Computed values

formula & space group & case & theory & remark & substitution energy [eV] \\
\hline
Al$_{2}$CdSe$_{4}$ & I4$_{1}$/amd & Hg substituting for Cd (Hg$_\text{Cd}$), substitution level 1/4 & LDA & - & 0.66 \\
2H-MoS$_{2}$ & P6$_{3}$/mmc & Bi substituting for S (Bi$_\text{S}$), biaxial ε$_{∥}$ = +3.6% on (0001), doping level 1/16 & SCAN & doubtful: it includes the strain energy of another functional's geometry & 2.51 \\
MoN$_{5}$Ti$_{4}$ & C2/m & C substituting for N (C$_\text{N}$) (next to 2 Mo and 4 Ti), substitution level 1/15 & r²SCAN & doubtful: it includes the strain energy of another functional's geometry & 1.16 \\
ordered GaTe$_{0.75}$S$_{0.25}$ & P1 & Si substituting for Ga (Si$_\text{Ga}$) (site 4 of 4), substitution level 1/16 & MACE-MPA-0+D3(BJ) (machine-learned potential) & - & 0.74 \\
Ba$_{3}$Hf$_{2}$O$_{9}$Sn & P4/mmm & Y substituting for Ba (Y$_\text{Ba}$) (site 2 of 2), substitution level 1/6 & PBEsol & - & 0.81 \\
CGeS$_{4}$ & I-4 & In substituting for Ge (In$_\text{Ge}$), substitution level 1/5 & PBEsol & doubtful & 0.57 \\
body-centered tetragonal OZn & - & F substituting for O (F$_\text{O}$), substitution level 1/16 & RPBE & doubtful: it includes the strain energy of another functional's geometry & -0.12 \\
LaRuSi & P4/nmm & Cu substituting for Ru (Cu$_\text{Ru}$), substitution level 1/8 & PBEsol & - & 0.97 \\
ordered Mg$_{0.5}$Zn$_{0.5}$GeO$_{3}$ & R3 & H substituting for O (H$_\text{O}$) (3-fold site), substitution level 1/24 & SevenNet-l3i5+D3(BJ) (machine-learned potential) & - & 4.55 \\
ReMo$_{3}$S$_{8}$ & Pmm2, No. 25 & chlorine atom occupying a sulfur lattice site (Cl$_{S}$) (site 4 of 4), sublattice concentration 1/16 & PBE+D3(BJ) & - & 1.14 \\
ordered Ge$_{0.125}$Sn$_{0.875}$ & P-43m & In substituting for Ge (In$_\text{Ge}$), substitution level 1/4 & r²SCAN & doubtful: it includes the strain energy of another functional's geometry & -0.31 \\
AlGaP2 & P-4m2 & Si substituting for Al, 1 in 8 & PBEsol & doubtful: it includes the strain energy of another functional's geometry & 1.61 \\